Simulation summary

Q: What does WC give for ScAs [No. 194]?
A: The density of electronic states g(E) within roughly 0.2 eV on either side of the Fermi level is 0.185 states/eV per atom and the Fermi-surface average of vF is 4.794 10⁵ m/s.

Q: What does DFT (r2SCAN) give for V4Ga2GeC [P-3m1]?
A: The density of electronic states g(E) within roughly 0.2 eV on either side of the Fermi level is 0.779 states/eV per atom.

Task: estimate the DFT-PBEsol result for Pd8AgAu [No. 10] (with the lattice vectors of Cu8AgAu).
Answer: density of electronic states g(E) within roughly 0.2 eV on either side of the Fermi level 1.415 states/eV per atom, Hill shear modulus 99.21 GPa, polycrystalline Young's modulus (Hill) 276.6 GPa, Poisson's ratio (Hill) 0.394, longitudinal sound velocity vl (polycrystalline) 6.121 km/s and vt (polycrystal) 2.559 km/s

Task: estimate the DFT (r2SCAN) result for DyIrAl2 [No. 63] (with the lattice vectors of DyNiAl2).
Answer: density of electronic states g(E) within roughly 0.2 eV on either side of the Fermi level 0.932 states/eV per atom, spin polarization around the Fermi energy -36.06 % and largest on-site spin moment 4.885 Bohr magnetons

Task: estimate the DFT (r2SCAN) result for BaMoSe3 [No. 194].
Answer: density of electronic states g(E) within roughly 0.2 eV on either side of the Fermi level 0.390 states/eV per atom, spin polarization around the Fermi energy 67.17 % and largest on-site spin moment 1.404 Bohr magnetons

Q: What does DFT (r2SCAN) give for AlSn [No. 187]?
A: The density of electronic states g(E) within roughly 0.2 eV on either side of the Fermi level is 0.511 states/eV per atom.

Task: estimate the MS2 result for K2TaRuO6 [No. 225] (remark: not the ground state).
Answer: density of electronic states g(E) within roughly 0.2 eV on either side of the Fermi level 0.252 states/eV per atom, spin polarization around the Fermi energy 45.36 % and largest on-site spin moment 1.577 Bohr magnetons

Q: What does r²SCAN+SOC give for TiNb5NiPt [Pmm2] (+1.5% biaxial strain in the (100) plane)?
A: The density of electronic states g(E) within roughly 0.2 eV on either side of the Fermi level is 0.788 states/eV per atom.

Q: What does DFT (r2SCAN) give for Hf3Pd5 [No. 123]?
A: The density of electronic states g(E) within roughly 0.2 eV on either side of the Fermi level is 0.467 states/eV per atom, the Hill shear modulus is 57.81 GPa, the polycrystalline Young's modulus (Hill) is 156.1 GPa, the elastic modulus C11 is 226.1 GPa, the elastic modulus C12 is 168.5 GPa and the elastic modulus C13 is 125.5 GPa.

Task: estimate the DFT-PBEsol result for TiFe2Ga [Fm-3m].
Answer: density of electronic states g(E) within roughly 0.2 eV on either side of the Fermi level 0.882 states/eV per atom, Fermi-surface average of vF 1.973 10⁵ m/s, spin polarization around the Fermi energy -78.33 % and largest on-site spin moment 0.564 Bohr magnetons

Task: estimate the r²SCAN+SOC result for Ti5Mo [No. 164].
Answer: density of electronic states g(E) within roughly 0.2 eV on either side of the Fermi level 1.811 states/eV per atom

Task: estimate the rMS-RPBEl result for LaTa2Ge2 [No. 139].
Answer: density of electronic states g(E) within roughly 0.2 eV on either side of the Fermi level 0.323 states/eV per atom